Ga₄Sb₃S₄ (P312) was studied in HSE06, where its calculated band gap equals 1.45 eV.
Rb₆Al₃H₄F₁₁ (P-42m) was studied in HSE06, where its calculated band gap equals 7.13 eV.
Hf₃Pt₂B₄ (Immm) was studied in r2SCAN, where its calculated band gap equals 0.00 eV.
Within r2SCAN, Li₂Mg₂Nb₅Ir₅Zn₄Ga₂ (Imm2) is found to have a calculated band gap of 0.74 eV.
Ac₄C₉ (I-43d) was studied in HSE06, where its calculated band gap equals 0.86 eV.
Within r2SCAN, CsLi₂AlO₃ (Ama2) is found to have a calculated band gap of 4.67 eV.
Ba₂CaSnTe₄ (Pmc2₁) was studied in HSE06, where its calculated band gap equals 1.99 eV.
PtGeO₃ (Pnma) (spin polarisation off) was studied in r²SCAN+U, where its calculated band gap equals 1.08 eV.